Crystal; Case; Method; Remark; d_avg of the bonds involved in the stretching mode [angstrom]
α-cristobalite SiO2(101) with 4.9 single silanols per nm²; band of the O-H stretch of OH bonded to Si (one mode per cell) at the reacting site after the step Sn-O-H* + HfCl4 → Sn-O-HfCl3* + HCl (earlier: SnCl4 binds at O-H and loses Cl as HCl, then H2O replaces the grafted group's Cl with OH, releasing HCl (three times)), 1.6 nm² cell; PBEsol; the product may have lower forms; 0.976